First-principles data

Within r²SCAN, D023 HfAl3 (space group I4/mmm) is found to have an electronic DOS in a window of about ±0.2 eV centered on the Fermi energy of 0.270 states/eV per atom.

ZrWTe8 (space group P422, #89) (-2% isotropic strain within the (110) plane) was studied in GGA-PBEsol, where its V/N equals 28.0 Å3/atom.

Within GGA-PBEsol, IrCoSi2 (space group P2_1, #4) (uniaxial strain ∥ [100]: -1%) is found to have an energy relative to the unstrained structure of 0.826 meV atom⁻¹ and a tension-positive uniaxial stress of -2.229 GPa.

Within PBE+U, Sr2FeB2O6 (space group P21/c) is found to have a unit-cell parameter a of 5.930 Å, a unit-cell edge length b of 8.910 Å, a c lattice constant of 6.191 Å and a β (conventional cell) of 117.3 °.

Sn3Ge3N8 (space group Pm, #6) (+2.25% isotropic strain within the (100) plane) was studied in GGA-PBE, where its unit-cell parameter a equals 8.415 Å, its unit-cell edge length b equals 3.359 Å, its c lattice constant equals 8.729 Å, its crystal density equals 5.364 g cm⁻³, its mean nearest-neighbour distance equals 1.925 Å and its distance from tin to the closest atom in its first coordination shell equals 2.016 Å.

Sn2CGe (space group R3m) was studied in GGA-PBEsol, where its electronic DOS in a window of about ±0.2 eV centered on the Fermi energy equals 0.172 states/eV per atom.

Within LDA, Mn2IrCoGe2 (space group P-6m2) is found to have an electronic DOS in a window of about ±0.2 eV centered on the Fermi energy of 0.755 states/eV per atom, a DOS spin polarization near EF of -4.60 % and a largest single-site spin moment (m_max) of 2.449 Bohr magnetons.

Pt3Bi2Se2 (space group I2_13, #199) was studied in SevenNet-0 (machine-learned potential), where its V/N equals 23.1 Å3/atom.

HfZr3O8 (space group I-42m, #121) was studied in MACE-MPA-0 (machine-learned potential), where its V/N equals 11.7 Å3/atom.

AlBNP (space group Cm, #8) (uniaxial strain ∥ [001]: -0.5%) was studied in r²SCAN, where its maximum first-shell bond length around boron equals 1.959 Å and its average lateral strain equals 0.131 %.

Within GFN1-xTB (tight binding), NbWS2Se2 (space group P3m1, #156) is found to have an electronic DOS in a window of about ±0.2 eV centered on the Fermi energy of 0.770 states/eV per atom, an elastic constant C11 of 139.0 GPa, an elastic constant C12 of 34.67 GPa, an elastic constant C13 of 16.11 GPa, an elastic constant C33 of 92.84 GPa and an elastic constant C44 of -3.51 GPa.

FeMg3S8 (space group R-3, #148) was studied in GGA-PBEsol, where its unit-cell parameter a equals 8.275 Å, its c lattice constant equals 10.20 Å, its crystal density equals 3.172 g cm⁻³, its mean nearest-neighbour distance equals 2.231 Å, its distance from iron to the closest atom in its first coordination shell equals 2.294 Å and its maximum first-shell bond length around iron equals 2.294 Å.